Calculated properties

gas-phase dissociative electron attachment e⁻ + Mo(NtBu)F2 → MoF2⁻ + NtBu; ωB97M-V//ωB97X-D3(BJ) (remark: not checked against measurements; a ground state's spin is unsure); thermochemical threshold energy at 0 K 3.49 eV
bare W(110), tetrakis(ethylmethylamido)hafnium adsorbed on a full inhibitor layer of acetic acid (bound by AcOH → C2H3O2* + ½ H2; 7.4 per nm²), 1.48 nm² cell; r2SCAN+rVV10 (remark: not checked against measurements); molecular adsorption energy (negative if bound) -0.69 eV
aqueous cleavage of the Si-O bond of SiF3-OB(OH)3⁻ (a cluster model of borosilicate glass) by acid hydrolysis with H3O⁺, 3 extra explicit H2O, [etchant] = 1 M, associative pathway; ωB97M-V/SMD//B3LYP-D4 (remark: this method missed its lab check); electronic energy of the reactant complex relative to the separated reactants -76.1 kJ/mol; electronic energy of the first transition state relative to the separated reactants (Si-O forms) -62.3 kJ/mol; electronic energy of the first intermediate relative to the separated reactants (adduct) -73.6 kJ/mol; electronic energy of the second transition state relative to the separated reactants (H transfer) -51.3 kJ/mol; electronic energy of the second intermediate relative to the separated reactants (adduct) -78.8 kJ/mol; electronic energy of the third transition state relative to the separated reactants (H transfer) -63.0 kJ/mol
(2×1) Si(100) with H on every dimer atom, one each, etch step (*Si)SiH3 + *Si-H → *Si-*Si + SiH4(g), where the two that stay were already bonded before the step (SiH4 leaving, with a neighbour's H; once the site has reacted with 2 H2), cell area 1.18 nm²; r2SCAN+rVV10; Si-H distance at the transition state (a bond that the reaction forms) 1.70 Å; Si-H distance at the transition state (a bond that the reaction breaks) 1.61 Å; Si-Si distance at the transition state (a bond that the reaction breaks) 2.77 Å; lower bound on the transition state's imaginary frequency 181 cm-1